Computed values

## melt-quenched amorphous germanium-antimony-tellurium-selenium (6 at.% Ge, 42 at.% Sb, 20 at.% Te and 32 at.% Se)
r²SCAN+rVV10 results
remark: a learned potential made the glass
mass density (ρ): 5.518 g/cm3
tensile modulus: 21.1 GPa
mean coordination number (MCN): 2.71
avg. bond length: 2.741 angstrom
formation energy relative to the pure elements: -0.0750 eV atom⁻¹

## melt-quenched amorphous B28.2Mg8.6Si4.1O59.1
r²SCAN+rVV10 results
remark: a learned potential made the glass
mass density (ρ): 2.236 g/cm3
tensile modulus: 50.0 GPa
average cation CN: 3.61
avg. bond length: 1.598 angstrom
formation energy relative to the pure elements: -2.67 eV atom⁻¹

## melt-quenched amorphous germanium-antimony-tellurium-selenium (22 at.% Ge, 7 at.% Sb, 28 at.% Te and 43 at.% Se)
r²SCAN with HSE06's shift results
remark: a learned potential made the glass; this method failed a lab check: Tauc gap, between like materials
theoretical Tauc bandgap Eg: 1.03 eV

## melt-quenched amorphous germanium-arsenic-tellurium-selenium (28 at.% Ge, 23 at.% As, 14 at.% Te and 35 at.% Se)
r²SCAN with HSE06's shift results
remark: a learned potential made the glass; this method failed a lab check: Tauc gap, between like materials
theoretical Tauc bandgap Eg: 0.995 eV

## melt-quenched amorphous Si32.8Ba4.6Mg4.2O26.9N31.6
DFT-r2SCAN results
remark: a learned potential made the glass
εs: 8.23

## melt-quenched amorphous arsenic-antimony-selenium (25 at.% As, 14 at.% Sb and 61 at.% Se)
r²SCAN with HSE06's shift results
remark: a learned potential made the glass
n (λ = 1550 nm): 2.916

## melt-quenched amorphous SiN0.695 (ρ = 2.757 g/cm³)
r²SCAN+rVV10 results
remark: a learned potential made the glass
tensile modulus: 193 GPa
mean coordination number (MCN): 3.59
avg. bond length: 1.940 angstrom
formation energy relative to the pure elements: -0.629 eV atom⁻¹
calculated pressure: -0.40 GPa

## amorphous Ti45Zn31Ba15Ta9 oxide
DFT-r2SCAN results
remark: a learned potential made the glass
εs: 19.4

## melt-quenched amorphous Zn-doped SiO2 (10 cation % Zn)
DFT-r2SCAN results
remark: a learned potential made the glass
εs: 4.31

## amorphous Hf42Si24Zr23Al11 oxide
r²SCAN+rVV10 results
remark: a learned potential made the glass
mass density (ρ): 6.134 g/cm3
tensile modulus: 123 GPa
average cation CN: 5.56
avg. bond length: 1.999 angstrom
formation energy relative to the pure elements: -3.45 eV atom⁻¹

## amorphous Al65La21B14 oxide
DFT-r2SCAN results
remark: a learned potential made the glass
εs: 12.1

## melt-quenched amorphous Nb/Zr-doped TeO2 (11 cation % Nb and 10 cation % Zr)
r²SCAN+rVV10 results
remark: a learned potential made the glass
mass density (ρ): 5.383 g/cm3
tensile modulus: 53.1 GPa
average cation CN: 4.44
avg. bond length: 1.981 angstrom
formation energy relative to the pure elements: -1.57 eV atom⁻¹

## melt-quenched amorphous La/Al/Hf-doped Ta2O5 (9 cation % La, 6 cation % Al and 5 cation % Hf)
DFT-r2SCAN results
remark: a learned potential made the glass
εs: 17.5

## amorphous Sc49Hf36La15 oxide
r²SCAN with HSE06's shift results
remark: a learned potential made the glass
theoretical Tauc bandgap Eg: 5.36 eV
n (λ = 633 nm): 2.081

## melt-quenched amorphous HZO (Hf:Zr = 62:38)
DFT-r2SCAN results
remark: a learned potential made the glass
εs: 19.8

## melt-quenched amorphous germanium-antimony-tellurium (10 at.% Ge, 14 at.% Sb and 76 at.% Te)
a learned potential results
mass density (ρ): 5.775 g/cm3
number density: 28.67 atoms/nm³
average CN: 2.812

## melt-quenched amorphous Al27.3P9.1O63.6
DFT-r2SCAN results
remark: a learned potential made the glass
εs: 6.87

## melt-quenched amorphous Si35.8Y4.4O22.7N37
r²SCAN+rVV10 results
remark: a learned potential made the glass
mass density (ρ): 3.149 g/cm3
tensile modulus: 173 GPa
average cation CN: 4.22
avg. bond length: 1.814 angstrom
formation energy relative to the pure elements: -1.81 eV atom⁻¹

## amorphous Si80Al20 oxide
DFT-r2SCAN results
remark: a learned potential made the glass
energy of formation (E_form): -2.929 eV atom⁻¹

## melt-quenched amorphous Si24.3Sr9.9La7O38.9N20
DFT-r2SCAN results
remark: a learned potential made the glass
εs: 11.7

## melt-quenched amorphous germanium-antimony-selenium (15 at.% Ge, 22 at.% Sb and 63 at.% Se)
r²SCAN+D3 results
remark: a learned potential made the glass
theoretical E_gap (excl. tail states): 1.74 eV

## melt-quenched amorphous Hf17Si8.8Ta3.6Zr3.3O67.3
r²SCAN+rVV10 results
remark: a learned potential made the glass
mass density (ρ): 6.939 g/cm3
tensile modulus: 113 GPa
average cation CN: 5.67
avg. bond length: 2.004 angstrom
formation energy relative to the pure elements: -3.41 eV atom⁻¹

## melt-quenched amorphous Si-doped Al2O3 (23 cation % Si)
r²SCAN+rVV10 results
remark: a learned potential made the glass
mass density (ρ): 2.957 g/cm3
tensile modulus: 135 GPa
average cation CN: 4.51
avg. bond length: 1.779 angstrom
formation energy relative to the pure elements: -3.14 eV atom⁻¹

## melt-quenched amorphous Hf14.7Y8.5Al7.7Zr5.9O58.8N4.4
r²SCAN with HSE06's shift results
remark: a learned potential made the glass
theoretical Tauc bandgap Eg: 4.36 eV
n (λ = 633 nm): 2.080

## melt-quenched amorphous Al22.7Ti9.6La4.2Sr1.9O61.5
DFT-r2SCAN results
remark: a learned potential made the glass
εs: 12.7

## melt-quenched amorphous germanium-silicon-tellurium-selenium (6 at.% Ge, 10 at.% Si, 49 at.% Te and 35 at.% Se)
DFT-r2SCAN results
remark: a learned potential made the glass
εs: 15.8

## melt-quenched amorphous germanium-arsenic-tellurium-sulfur (37 at.% Ge, 22 at.% As, 16 at.% Te and 25 at.% S)
r²SCAN+rVV10 results
remark: a learned potential made the glass
mass density (ρ): 4.488 g/cm3
tensile modulus: 31.1 GPa
mean coordination number (MCN): 2.95
avg. bond length: 2.467 angstrom
formation energy relative to the pure elements: -0.0408 eV atom⁻¹

## melt-quenched amorphous (Zr0.61Si0.39)O2
r²SCAN with HSE06's shift results
remark: a learned potential made the glass
theoretical Tauc bandgap Eg: 5.40 eV
n (λ = 633 nm): 1.925

## amorphous Al35Si35B18Mg12 oxide
r²SCAN with HSE06's shift results
remark: a learned potential made the glass
theoretical Tauc bandgap Eg: 6.27 eV
n (λ = 633 nm): 1.567

## amorphous Si29As25Se46
r²SCAN+rVV10 results
remark: a learned potential made the glass
mass density (ρ): 3.661 g/cm3
tensile modulus: 20.0 GPa
mean coordination number (MCN): 2.83
avg. bond length: 2.352 angstrom
formation energy relative to the pure elements: -0.221 eV atom⁻¹

## melt-quenched amorphous (Si0.9Ge0.1)O2
r²SCAN+rVV10 results
remark: a learned potential made the glass
mass density (ρ): 2.357 g/cm3
tensile modulus: 67.3 GPa
average cation CN: 4.00
avg. bond length: 1.634 angstrom
formation energy relative to the pure elements: -2.84 eV atom⁻¹

## amorphous Si61Al31Ti8 oxide
DFT-r2SCAN results
remark: a learned potential made the glass
εs: 5.33